Computed values

* Ag$_{2}$CdSiS$_{4}$ in No. 82: r2SCAN+rVV10 shear modulus 13 GPa, Young's modulus 37 GPa
* CdZnS2 in P-4m2: HSE06 calculated band gap 2.58 eV
* ZrTiPd(010) surface in No. 38: r2SCAN+rVV10 work function 3.95 eV
* Ge$_{3}$AsP$_{2}$ in No. 12: rev-vdW-DF2 volume 22.0 Å³/atom
* Ca$_{10}$Pb$_{3}$Bi$_{3}$ in No. 189: r2SCAN+rVV10 mean energy of a set of vacancies 1.46 eV
* Ta$_{2}$Te$_{3}$ in No. 12: r2SCAN+rVV10 net moment 0.00 μB/atom
* Mn$_{5}$Si$_{3}$O$_{12}$ in No. 15: r2SCAN energy of formation -2.43 eV/atom
* BaPd$_{5}$As$_{3}$ in No. 63: r2SCAN volume 19.0 Å³/atom